First-principles data

## a-Ta₂O₅ (4.7 OH/nm²), reaction O-H* + Ru(C6H6)(chd) → O-Ru(C6H6)(chd·H)* (Ru(C6H6)(chd) = (benzene)(1,3-cyclohexadiene)ruthenium), surface cell area 1.27 nm², p = 10 Pa
transition-state theory on r2SCAN+rVV10 results
remark: this method missed its lab check on sticking probabilities; a lower path may exist; one patch of a glass that a learned potential made; the path runs on past a lower product; the product can fall back, so it assumes a further step that takes 1 s; the slab has a lower form
log10 of net reaction events per site per second at 150 °C, disregarding competing reactions: -6.7
log10 of net reaction events per site per second at 250 °C, disregarding competing reactions: -8.2
log10 of net reaction events per site per second at 350 °C, disregarding competing reactions: -9.3
log10 of net reaction events per site per second at 450 °C, disregarding competing reactions: -10.1